Simulation summary

polar orthorhombic (Pca21) ZrO2 with Y on 6.25% of the cation sites and compensating vacancies on 1.56% of the O sites ((111) film at -2% biaxial strain, one quasi-random Zr30Y2O63 cell, uniform polarization reversal through the tetragonal structure) was studied in r²SCAN+rVV10 (remark: this method missed its lab check; real films switch at far lower fields), where its theoretical intrinsic coercivity from the steepest slope of the polarization-reversal path, forward equals 8.0 MV/cm and its intrinsic coercive field from the maximum slope of the switching path, backward equals 6.0 MV/cm.

Pca2₁ HfO2 with 3.12% Sr on cation sites, compensated by vacancies on 1.56% of O sites (film orientation (001), biaxial strain -1%, one Hf31SrO63 SQS, switching path: uniform, via tetragonal) was studied in DFT-r2SCAN (remark: the same calculation in r2SCAN+rVV10 missed its lab check; the tetragonal structure is distorted; real films switch at far lower fields), where its theoretical intrinsic coercivity from the steepest slope of the polarization-reversal path, forward equals 17.7 MV/cm and its intrinsic coercive field from the maximum slope of the switching path, backward equals 11.6 MV/cm.

Within DFT-r2SCAN, polar orthorhombic HfO2 (S.G. 29, Pca21), 3.12% O site vacancies, uncompensated ((111) film at -2% biaxial strain, Hf32O62 cell, uniform polarization reversal with oxygen crossing the cation planes, through Pbcm) (remark: the same calculation in r2SCAN+rVV10 missed its lab check; real films switch at far lower fields) is found to have a theoretical intrinsic coercivity from the steepest slope of the polarization-reversal path, forward of 16.2 MV/cm and an intrinsic coercive field from the maximum slope of the switching path, backward of 16.2 MV/cm.

B-doped wurtzite Al0.67Sc0.33N with B on 2.08% of cation sites (0 GPa, one Al31Sc16BN48 quasirandom supercell, spatially uniform +P to −P switching through P6_3/mmc) was studied in DFT-PBEsol (remark: the same calculation in r2SCAN+rVV10 missed its lab check; real films switch at far lower fields), where its theoretical intrinsic coercivity from the steepest slope of the polarization-reversal path, forward equals 11.7 MV/cm and its intrinsic coercive field from the maximum slope of the switching path, backward equals 10.5 MV/cm.

ZrO2 in space group Pca2₁ (No. 29) ((001) film, +2% biaxial strain, homogeneous switching via the tetragonal phase) was studied in DFT (LDA) (remark: the same calculation in r2SCAN+rVV10 missed its lab check; real films switch at far lower fields), where its theoretical intrinsic coercivity from the steepest slope of the polarization-reversal path, forward equals 10.7 MV/cm and its intrinsic coercive field from the maximum slope of the switching path, backward equals 10.7 MV/cm.

Pca2₁ ZrO2 with 3.12% Ca on cation sites, compensated by vacancies on 1.56% of O sites (film orientation (001), biaxial strain 0%, one Zr31CaO63 SQS, switching path: uniform, via tetragonal) was studied in r²SCAN+rVV10 (remark: this method missed its lab check; real films switch at far lower fields), where its theoretical intrinsic coercivity from the steepest slope of the polarization-reversal path, forward equals 8.0 MV/cm and its intrinsic coercive field from the maximum slope of the switching path, backward equals 5.8 MV/cm.

Gd-doped wurtzite AlN with Gd on 33.3% of cation sites ((0001) layer under equibiaxial strain of 0%, one Al32Gd16N48 special quasi-random cell, domain-wall-free polarity inversion through the h-BN-like layered structure) was studied in DFT (LDA) (remark: the same calculation in r2SCAN+rVV10 missed its lab check; real films switch at far lower fields), where its theoretical intrinsic coercivity from the steepest slope of the polarization-reversal path, forward equals 31.8 MV/cm and its intrinsic coercive field from the maximum slope of the switching path, backward equals 32.3 MV/cm.

Within DFT-r2SCAN, La-doped wurtzite Al0.67Sc0.33N with La on 16.7% of cation sites ((0001) layer under equibiaxial strain of -3%, one Al24Sc16La8N48 special quasi-random cell, domain-wall-free polarity inversion through the h-BN-like layered structure) (remark: the same calculation in r2SCAN+rVV10 missed its lab check; real films switch at far lower fields) is found to have a theoretical intrinsic coercivity from the steepest slope of the polarization-reversal path, forward of 38.2 MV/cm and an intrinsic coercive field from the maximum slope of the switching path, backward of 39.1 MV/cm.